DFT results

formula	space group	system	method	result	measured
CoRhO2(OH)2	C2/m	-	r2SCAN+rVV10	density 5.67 g/cm³; energy above competing phases 44 meV/atom; cohesive energy 4.49 eV/atom	-
LaLuSe3	Cmcm	-	r²SCAN	density 6.82 g/cm³; energy above competing phases -6 meV/atom; cohesive energy 5.40 eV/atom	-
LiMgPd	Pbam	-	r²SCAN	density 4.80 g/cm³; energy above competing phases 6 meV/atom; cohesive energy 2.94 eV/atom; states at Fermi level 0.30 per eV per atom	-
PtBe2	Fd-3m	-	PBE	density 11.47 g/cm³; energy above competing phases 140 meV/atom; cohesive energy 4.79 eV/atom; states at Fermi level 0.49 per eV per atom	-
Y3CNF2	P21/m	-	r²SCAN	density 5.33 g/cm³; energy above competing phases 27 meV/atom; cohesive energy 6.25 eV/atom	-
AuVS2	P-6m2	-	PBE	density 7.61 g/cm³; energy above competing phases -44 meV/atom; cohesive energy 4.36 eV/atom; states at Fermi level 0.09 per eV per atom	-
ScRh4In4	R-3m	-	r²SCAN	density 9.42 g/cm³; energy above competing phases 19 meV/atom; cohesive energy 4.59 eV/atom; states at Fermi level 0.56 per eV per atom	-
NaB2AsO6	Pna21	-	r²SCAN	density 2.65 g/cm³; energy above competing phases 43 meV/atom; cohesive energy 5.41 eV/atom	-
RhZrTe4	P2/m	-	r2SCAN+rVV10	density 6.96 g/cm³; cohesive energy 4.29 eV/atom; states at Fermi level 0.411 per eV per atom	-
La2SbI2	P-3m1	-	vdW-DF3-opt2	density 5.63 g/cm³; energy above competing phases -22 meV/atom; states at Fermi level 0.40 per eV per atom	-
Cs6Gd4O9	P-3m1	-	r²SCAN	density 5.51 g/cm³; energy above competing phases 80 meV/atom; cohesive energy 4.87 eV/atom	-
Zn2SiO4	Fddd	-	r²SCAN	density 3.89 g/cm³; energy above competing phases 61 meV/atom; cohesive energy 4.91 eV/atom	Zn2SiO4 (willemite, R-3): density = 4 g/cm³
KB4CN3	Cmcm	-	r²SCAN	density 1.86 g/cm³; energy above competing phases 10 meV/atom; cohesive energy 6.30 eV/atom	-
CuGaCl4	P-43n	-	r²SCAN	density 2.36 g/cm³; energy above competing phases 11 meV/atom; cohesive energy 3.09 eV/atom	-
Al6C3N2	R-3m	-	r²SCAN	density 3.04 g/cm³; energy above competing phases 101 meV/atom; cohesive energy 5.54 eV/atom; states at Fermi level 0.05 per eV per atom	density = 3.04 g/cm³
K2Zr3Se6	C2/m	no spin	PBE	density 4.48 g/cm³; cohesive energy 4.69 eV/atom; states at Fermi level 0.41 per eV per atom	-
pyrochlore Lu2Ge2O7	Fd-3m	-	LDA	density 8.78 g/cm³	-
K4FeCrO8	P21/m	-	r2SCAN+U	density 2.84 g/cm³; energy above competing phases 36 meV/atom	-
NaAu2TaS4	I-42m	-	r2SCAN+rVV10	density 7.00 g/cm³; cohesive energy 4.35 eV/atom	-
beta-YSF	-	-	r²SCAN	density 3.92 g/cm³; energy above competing phases 40 meV/atom; cohesive energy 5.96 eV/atom	density = 3.93 g/cm³ (hexagonal β, 293 K, directly measured, not X-ray, direct density measurement)
1T-Nb2CS2	P-3m1	-	rev-vdW-DF2	density 5.46 g/cm³; states at Fermi level 0.28 per eV per atom	-
Pd5Pb4	P-3m1	-	r2SCAN+rVV10	density 12.10 g/cm³; cohesive energy 4.02 eV/atom; states at Fermi level 0.463 per eV per atom	-
MgI	P-3m1	-	rev-vdW-DF2	density 3.40 g/cm³	-
TaReO6	Cm	-	r2SCAN+rVV10	density 7.09 g/cm³; energy above competing phases 26 meV/atom; cohesive energy 6.45 eV/atom	-
WTc2Si	Fm-3m	-	r2SCAN+rVV10	density 12.18 g/cm³; cohesive energy 6.95 eV/atom; states at Fermi level 0.28 per eV per atom	-
MoSe2	P-62c	-	optB86b-vdW	density 6.57 g/cm³; energy above competing phases 13 meV/atom	MoSe2 (hexagonal, P63/mmc): density = 6.9 g/cm³ (298 K)
perovskite-type LuRh3B	-	-	PBE	density 11.31 g/cm³; energy above competing phases -53 meV/atom; cohesive energy 6.31 eV/atom; states at Fermi level 0.76 per eV per atom	-
LaIn2	Imma	-	r2SCAN+rVV10	density 7.29 g/cm³; energy above competing phases -19 meV/atom; cohesive energy 3.85 eV/atom; states at Fermi level 0.43 per eV per atom	-
TlSbO3	R-3	-	rev-vdW-DF2	density 6.87 g/cm³; energy above competing phases -87 meV/atom	-
Be4AsTe2I	I-4	-	r2SCAN+rVV10	density 4.75 g/cm³; energy above competing phases 49 meV/atom; cohesive energy 3.49 eV/atom	-
LiBaYTe3	Cmcm	-	r2SCAN+rVV10	density 5.33 g/cm³; cohesive energy 4.36 eV/atom	-
Tl3PO4	P63	-	r²SCAN	density 7.34 g/cm³; energy above competing phases -190 meV/atom; cohesive energy 4.31 eV/atom	-